Simulation summary

crystal  system  functional  remark  EB(O 1s) (adsorbate-free surface E_vac = 0, calibrated to one experimental line) [eV]  O 1s CLS relative to the substrate component [eV]  initial-state component of the O 1s binding energy shift with respect to the substrate line [eV]  O 1s XPS shift due to final-state effects, measured from the substrate's own peak [eV]
α-cristobalite SiO₂ (101) with silanol number αOH = 4.9 nm⁻² (single silanols)  surface O atom (bonded to Si; accepting an H bond from N, accepting an H bond from O; level with the adsorbate-free surface's top heavy atom) beside reacted Zr(NEtMe)4 (turned into C12H34N4Zr (with H2 from the slab, on O)), θ = 0.61 nm⁻²  r2SCAN ΔSCF on r2SCAN+rVV10 geometries  its lab check passed, but had no case like this; other products may be lower  535.01  -2.97  -2.30  -0.67